First-principles data

PBEsol run on trigonal Cd5HgS4Te2 in P3m1, #156 finished: bulk modulus = 52 GPa
GFN1-xTB (tight binding) run on InGa4BAs6 in P3m1 finished: bulk modulus = 68 GPa
PBEsol run on tetragonal AgTl2AsTe2 in I-4m2, #119 finished: bulk modulus = 42 GPa
PBEsol run on La4Zn3Ga in R-3m finished: bulk modulus = 54 GPa